Q: What does transition-state theory on HSE06-D3(BJ)//r²SCAN+rVV10 give for the reaction Y-O-H* + SiCl4 → Y-O-SiCl3* + HCl (next cycle's ligand exchange; following O-H* + YCp3 → O-Y(C5H5)2* + CpH and then O-Y(C5H5)2* + H2O → O-Y(C5H5)(OH)* + CpH and then O-Y(C5H5)(OH)* + H2O → O-Y(OH)2* + CpH; the grafted Y is bonded to three O and one OH of the surface) on (101) surface of α-cristobalite SiO2 with 4.9 Q³ silanols per nm² (A_cell = 1.63 nm²) (remark: r2SCAN+rVV10 missed its lab check on barriers; a barrierless path may exist; a higher saddle may lie on the way; a surface group had already gained or lost an atom, unlike in the equation; the starting fragment isn't quite the equation's)?
A: The lg(k/s⁻¹) for passage over the barrier from the adsorbed state at 400 °C is 8.5.

Q: What does transition-state theory on rev-vdW-DF2//r²SCAN+rVV10 give for the reaction O-H* + SiH3Cl → O-SiH3* + HCl (first ligand exchange) on hydroxylated α-Al2O3(0001) slab carrying 15.3 bridging OH groups per square nanometre (A_cell = 1.37 nm²) (remark: r2SCAN+rVV10 missed its lab check on barriers)?
A: The lg(k/s⁻¹) for passage over the barrier from the adsorbed state at 300 °C is 6.0 and the lg(k/s⁻¹) for passage over the barrier from the adsorbed state at 400 °C is 6.8.

Q: What does transition-state theory on rev-vdW-DF2//r²SCAN+rVV10 give for the reaction Si4H10(g) → Si2H5* + Si2H5* (dissociative adsorption) at the two atoms of one dimer (bare Si and bare Si) on H-terminated Si(001)-(2×1) except at the reaction site (in-plane supercell area 2.36 nm²) (remark: r2SCAN+rVV10 missed its lab check on barriers; a lower path may exist)?
A: The common logarithm of the rate constant in s⁻¹ for the adsorbed reactant to cross the barrier at 800 °C is 10.7 and the common logarithm of the rate constant in s⁻¹ for the adsorbed reactant to cross the barrier at 1000 °C is 11.1.

Q: What does transition-state theory on rev-vdW-DF2//r²SCAN+rVV10 give for the reaction SiH2Cl* → SiHCl* + H* (decomposition of an adsorbed fragment; the group's H moves to a surface Ge atom that is bonded to its site, and its Si atom bonds to a surface Ge atom that is bonded to its site) at neighbouring atoms of two dimers in one row (Ge-SiH2Cl and Ge-Cl) on otherwise adsorbate-free Ge(001)-(2×1) (in-plane supercell area 2.56 nm²) (remark: r2SCAN+rVV10 missed its lab check on barriers; a state with two lone dangling bonds may have a lower, spin-polarized form; the reference surface relaxed to a lower form)?
A: The log10 of the rate constant in s⁻¹ at 300 °C is 6.4, the log10 of the rate constant in s⁻¹ at 400 °C is 7.3 and the log10 of the rate constant in s⁻¹ at 500 °C is 8.0.

Q: What does transition-state theory on HSE06-D3(BJ)//r²SCAN+rVV10 with a ωB97M-V cluster correction give for the reaction N-H* + TiCp(NMe2)3 → N-Ti(C5H5)(NMe2)2* + HNMe2 (first ligand exchange) on β-Si3N4(0001) terminated with 6.0 NH2 and 6.0 NH groups per nm² (A_cell = 1.50 nm²) (remark: r2SCAN+rVV10 missed its lab check on barriers)?
A: The lg(k/s⁻¹) for passage over the barrier from the adsorbed state at 100 °C is -8.9, the lg(k/s⁻¹) for passage over the barrier from the adsorbed state at 200 °C is -4.5, the lg(k/s⁻¹) for passage over the barrier from the adsorbed state at 300 °C is -1.6 and the lg(k/s⁻¹) for passage over the barrier from the adsorbed state at 400 °C is 0.4.